Simulation summary

| formula | space group | case | functional | softest optical mode frequency at q = 0 (negative if unstable) [cm^-1] |
|---|---|---|---|---|
| NaSr$_{2}$SiI | P4mm, #99 | +2% uniaxial strain parallel to [001] | PBEsol+D3(BJ) | 39.54 |